c-Si, Se–vacancy pair (Se_Si–V_Si), charge -1, spin 1/2, about Cs symmetry, nucleus: Si with 4 Si at 2.36 to 2.38 Å, 6.22 Å from the atom with the most spin, mean of 2 alike
functional: HSE06
remark: sensitive to the k-mesh; rough, as it's sensitive to the k-mesh; the isotropic part lacks core polarization
principal ²⁹Si hyperfine value (smallest in size): -11.7 MHz
principal ²⁹Si hyperfine value (middle in size): -12.0 MHz
principal ²⁹Si hyperfine value (largest in size): -17.5 MHz